With PBEsol, we obtain for adsorbed atomic Cl on the (110) surface of Mo (space group Im-3m) (unreconstructed, with the step along [1-11], on the vicinal (5 4 -1) surface with terraces 11.5 Å wide, one Cl per 8.1 Å of step, with Cl at the step, bonded to 2 Mo of the step's edge and 1 Mo of the terrace) (remark: not checked against measurements; on a coarse k-mesh; may be a saddle) a relative energy ΔE with respect to the preferred site at the step of 0.23 eV.

Calculations on adsorbed atomic S on the (100) surface of Cu (space group Fm-3m) (unreconstructed, with the step along [011], on the vicinal (9 -1 1) surface with terraces 11.4 Å wide, one S per 7.6 Å of step, with S at the step, bonded to 2 Cu of the step's edge and 1 Cu of the step's foot) with PBEsol (remark: not checked against measurements; on a coarse k-mesh; may be a saddle) yield a relative energy ΔE with respect to the preferred site at the step of 0.55 eV.

With PBEsol, we obtain for atomic hydrogen adsorbed on the (0001) surface of Ru (space group P6$_3$/mmc, No. 194) (unreconstructed, with the B step (close-packed, with a triangular microfacet), on the vicinal (01-19) surface with terraces 10.5 Å wide on average, between A and B steps in turn, one H per 8.1 Å of step, with H at the step, in an hcp hollow, bonded to 1 Ru of the step's foot and 2 Ru of the terrace) (remark: not checked against measurements; on a coarse k-mesh; may be a saddle) a relative energy ΔE with respect to the preferred site at the step of 0.24 eV.

Calculations on atomic hydrogen adsorbed on the (111) surface of Pt (space group Fm-3m, No. 225) (H adsorbed in a threefold fcc hollow at the close-packed B step (triangular microfacet), coordinated to 2 Pt in the terrace and 1 at the step base, one adsorbate every 8.3 Å along the step, unreconstructed stepped (332) with 12.8 Å wide terraces) with PBEsol (remark: not checked against measurements; on a coarse k-mesh; may be a saddle) yield a relative energy ΔE with respect to the preferred site at the step of 0.13 eV.